Simulation summary

D022 Al3Ti(112) under a thin melt-quenched TiN layer, layer of 44 atoms per nm², mean of 2 samples, 110 Å² surface cell by r²SCAN (remark: a learned potential made the layer) => mean Al-N bond length between added atoms and the substrate 2.01 Å, mean Al-Ti bond length between added atoms and the substrate 2.83 Å, mean Ti-N bond length between added atoms and the substrate 2.13 Å, mean Ti-Ti bond length between added atoms and the substrate 3.03 Å
Si3N4-capped fcc Al(111) with a thin, melt-quenched cap, areal atomic density of layer 51 nm⁻², 2 samples averaged, 111 Å² periodic surface cell by r²SCAN (remark: a learned potential made the layer) => mean Al-N bond length between added atoms and the substrate 1.95 Å, mean Al-Si bond length between added atoms and the substrate 2.67 Å
D513 Cu2Al3(11-20) under a thin melt-quenched TiN layer, areal atomic density of layer 44 nm⁻², 2 samples averaged, 142 Å² periodic surface cell by r²SCAN (remark: a learned potential made the layer) => mean Al-N bond length between added atoms and the substrate 1.98 Å, mean Al-Ti bond length between added atoms and the substrate 2.96 Å, mean Cu-Ti bond length between added atoms and the substrate 2.96 Å